DFT results

Task: estimate the r2SCAN result for Ir<sub>4</sub>Si<sub>3</sub>As (Pm, No. 6).
Answer: volume per atom 15 Å³/atom